Simulation summary

1. rhombohedral HgPbO3 [R-3c, #167]: DFT-PBE E_form -0.55 eV/atom